Calculated properties

Calculations on the gas-phase electron-impact dissociative ionization e + RuCl₃Br → RuCl₃⁺ + Br + 2e with r2SCAN-D4//ωB97X-D3(BJ) (remark: not checked against measurements; a ground state's spin is unsure) yield a thermochemical threshold energy at 0 K of 11.41 eV.
Calculations on the reaction TeH⁺(g) → Te⁺(g) + H(g) with ωB97M-V//ωB97X-D3(BJ) (remark: not checked against measurements) yield a dissociation energy at 0 K of 2.66 eV.
With r2SCAN+rVV10, we obtain for one Ne atom on free-standing monolayer 1H-MoS2 with one Mo vacancy (in its well within the opening) a computed gap between the filled and empty levels at Γ (in a periodic sheet of 80 atoms) of 0.65 eV.
Calculations on AsH3 adsorbed on amorphous Si2N2O with 1.7 NH2, 3.4 OH and 3.4 NH per nm² (1.18 nm² cell) with transition-state theory on HSE06-D3(BJ)//r2SCAN+rVV10 (remark: not checked against measurements; one patch of a glass that a learned potential made; the slab has a lower form) yield a Arrhenius activation energy of molecular desorption (250 °C) of 0.27 eV, a log10 of the rate constant of molecular desorption in s⁻¹ (150 °C) of 11.4, a log10 of the rate constant of molecular desorption in s⁻¹ (250 °C) of 12.0, a log10 of the rate constant of molecular desorption in s⁻¹ (350 °C) of 12.4 and a log10 of the rate constant of molecular desorption in s⁻¹ (450 °C) of 12.7.
Calculations on Ti(CH3CH(CH3)O) adsorbed on Si/Ti-terminated C54-TiSi2(131) (axes a < b < c) with rev-vdW-DF2 yield a net Bader charge on the adsorbate of 0.52 e, a work function change on adsorption (one adsorbate per 1.11 nm²) of -0.84 eV and a highest harmonic wavenumber of the adsorbate of 3015 cm-1.
With PBE0-D3(BJ)//ωB97X-D3(BJ), we obtain for the gas-phase ion-pair formation e⁻ + GaHMe2 → GaMe2⁺ + H⁻ + e⁻ (remark: not checked against measurements) a thermochemical threshold energy at 0 K of 8.61 eV.
With DFT (r2SCAN), we obtain for interstitial O in amorphous In-Zn oxide (In:Zn = 1:2) (at a site where it rests at charge 0 as a peroxide ion, with O bonded to Zn at 1.97 Å, In at 2.09 Å, and O bonded to Zn at 2.06 Å, Zn at 2.12 Å, Zn at 2.18 Å) (remark: a learned potential made the glass; not checked against measurements, and a related check on crystals missed; a single hole may be bound too weakly; one site in one model; a lower form of another sort isn't counted) an effective correlation energy U of -0.22 eV.
Calculations on one additional H atom incorporated in an amorphous Ta₅₀N₃₂O₁₈ matrix (in one cell, at the highest saddle of the easiest endless path, with nearby atoms Ta 1.83, Ta 1.84, Ta 1.89, O 2.10 Å away, without zero-point energy) with RPBE on rescaled r2SCAN geometries (remark: not checked against measurements; for H in metallic glasses such barriers are mostly above the measured ones; a learned potential made the glass) yield an activation energy of permeation (per atom, from H2 gas) of 0.85 eV and an activation energy of diffusion of 1.05 eV.
With r2SCAN+rVV10//rev-vdW-DF2, we obtain for CHOH adsorbed on Ru(0001) with a precoverage of 5.9 CO nm⁻² (periodic surface cell of 1.02 square nanometres) (remark: the same calculation in rev-vdW-DF2 missed its lab check on clean surfaces; an adsorbed state may be short-lived) a formation energy (against CH4(g), H2O(g) and H2(g)) of 1.04 eV.
With r2SCAN+rVV10//rev-vdW-DF2, we obtain for SiH₃Cl(ads) → SiH₃(ads) + Cl(ads) on the W(110) surface (remark: the same calculation in rev-vdW-DF2 missed its lab check; it probably has a faster way to split; only an estimate, as no saddle converged) an activation barrier from the adsorbed reactant of 0.32 eV and an energy of the transition state relative to the gas-phase reactant of -2.90 eV.
With r2SCAN+rVV10, we obtain for a free-standing Hf₀.₅Zr₀.₅O₂ slab (parent phase: monoclinic P21/c, orientation: (1̄11), cation layers: 5) (alternating Hf/Zr planes, under -3% in-plane biaxial strain, no adsorbates) (remark: not checked against measurements) a mean cation Bader charge in cation layer 1 (counted from the face with the higher vacuum level) of 2.62 e, a mean cation Bader charge in cation layer 2 (counted from the face with the higher vacuum level) of 2.65 e, a mean cation Bader charge in cation layer 3 (counted from the face with the higher vacuum level) of 2.65 e, a mean cation Bader charge in cation layer 4 (counted from the face with the higher vacuum level) of 2.65 e and a mean cation Bader charge in cation layer 5 (counted from the face with the higher vacuum level) of 2.62 e.
Calculations on the band of the antisymmetric Si-O stretch of O bonded to two Si (one mode per cell) at the reacting site after the step O-SiH2I* + H2O → O-SiH2(OH)* + HI (earlier: SiH2I2 binds at O-H and loses I as HI) on α-cristobalite SiO2(101) with 4.9 single silanols per nm² (1.6 nm² cell) with DFT (PBEsol) (remark: not checked against measurements; the product may have lower forms) yield an infrared intensity (per cell, field normal to the surface) of 270 km/mol.